SnZnHg$_2$S$_4$ (space group P-42m); N12; formation energy -0.22 eV atom⁻¹